Computed values

CH₂NCH(ads) → CH₂(ads) + HCN(ads) on Ni₂Al₃(101̄1) with Al termination; RPBE//rev-vdW-DF2; forward activation barrier from the adsorbed reactant 1.16 eV
reaction AlH3(N(CH3)3)* → AlH2(N(CH3)3)* + H* on Mo(110) precovered with 2.3 acac per nm², 1.75 nm² cell, acac: acetylacetonate; r²SCAN+rVV10//rev-vdW-DF2 (remark: the same calculation in rev-vdW-DF2 missed its lab check on clean surfaces' barriers; it may split as it lands; the layer has a lower arrangement that the search missed); forward activation barrier from the adsorbed reactant 0.07 eV
reaction IrCp(CO)2* → Ir(cyclo[CCHCHCHCH])(CO)2* + H* on Ir(111) precovered with 1.9 (Cp) per nm², supercell area of 1.61 nm²; optB88-vdW//rev-vdW-DF2 (remark: the same calculation in rev-vdW-DF2 missed its lab check on clean surfaces' barriers; an adsorbate's ring lies on the surface, and has nearly left its metal; the layer has a lower arrangement that the search missed); forward activation barrier from the adsorbed reactant 0.69 eV
elementary step Al(CH₃)₂BrCl* → Al(CH₃)₂Br* + Cl* on D0₂₃-type ZrAl₃(110) with Al termination; RPBE//rev-vdW-DF2; forward activation barrier from the adsorbed reactant 0.60 eV